Simulation summary

When the recoil ejection of Br from the surface of clean Si(100)-p(2×2) buckled-dimer surface after addition of 5.1 Br atoms per nm² (outermost Br coordinated to 1 Si of the surface, one run after a 4.966 eV kick straight out along the normal, lateral cell area 1.18 nm², 0 K) is calculated with r2SCAN molecular dynamics, the rise of the Br (at 16.03 fs) is 0.54 Å, the rise of the Br (at 34.46 fs) is 1.07 Å, the rise of the Br (at 52.82 fs) is 1.51 Å, the rise of the Br (at 80.64 fs) is 2.03 Å, the rise of the Br (at 112.44 fs) is 2.50 Å and the rise of the Br (at 152.18 fs) is 3.02 Å.